Simulation summary

With DFT (PBE), we obtain for HfWVC3 (P-3m1) (at 5 GPa) a volumetric change of -1.626 %.

With DFT (LDA), we obtain for MoReS4 (P-6m2, #187) a density of states within about 0.2 eV of the Fermi energy of 0.612 states/eV per atom and a maximum local spin moment of 0.000 μB.

Calculations on 2H-Ag (under biaxial strain of +1.5% in the (11-20) plane) with DFT (r2SCAN) (remark: doubtful: the k-mesh, or the interpolation on it, may be too coarse) yield a total energy per atom referenced to zero strain of 3.952 meV atom⁻¹ and a mean in-plane stress σ∥ (positive = tensile) of 2.109 GPa.

Calculations on Y2ScAlN4 (Cm, #8) with HSEsol yield a computed bandgap energy of 1.54 eV.

Calculations on AlLuO3 (P3m1, #156) with DFT (PBEsol) yield a crystal density of 7.277 g/cc, a ⟨dNN⟩ of 1.932 Å and a lattice parameter a of 3.240 Å. When AlLuO3 (perovskite, Pnma) is measured, the density is 8.34 g/cm³ (single crystal).

Calculations on a sheet of BaGeO2 (on the lattice of PbGeO2) with WC (remark: doubtful: the pseudopotential, basis or grid may have caused an error) yield an E_vac − E_CBM of 0.38 eV.

Calculations on a 2D form of NbMoS4 with DFT (LDA) yield a vacuum work function of 6.31 eV.

Calculations on Au2Zr2MnF14 (C2/m, #12) with PBE+U yield a maximum local spin moment of 4.680 μB.

Calculations on Ni2Ag3Cu2Ga (Pmmm, #47) (under biaxial strain of -3% in the (001) plane) with DFT (PBE) (remark: doubtful) yield an out-of-plane strain ε⊥ for the (001) orientation of 4.386 %.

Calculations on SnSiO3 (Pm-3m) with PBE0@PBE yield a computed minimum direct energy gap of 3.737 eV.

With PBE+U, we obtain for Rb2FeZnF6 (R3m, #160) a lattice parameter a of 6.091 Å and a lattice constant c of 29.75 Å.

Calculations on Ta2WN3 (P-62m, #189) with MACE-MPA-0 (machine-learned potential) yield an average volume per atom of 11.0 Å3/atom.

Calculations on Ge2Sn3O10 (Cmmm) with AM05 yield an effective mass of electrons of 0.17 m₀.

With DFT (LDA), we obtain for Cu2InAlTe4 (I-4, #82) (under uniaxial strain of +1.2% in the [110] direction) (remark: doubtful: it includes the strain energy of another functional's geometry) a total energy per atom referenced to zero strain of 2.005 meV atom⁻¹.

Calculations on HfWO5 (Pmma) with CHGNet 0.3.0 (machine-learned potential) yield an average volume per atom of 13.0 Å3/atom.

Calculations on Ga2Al2Sb3As (C2, #5) with PBE+D3 (remark: doubtful: it includes the strain energy of another functional's geometry) yield a heat of formation of -0.20 eV atom⁻¹.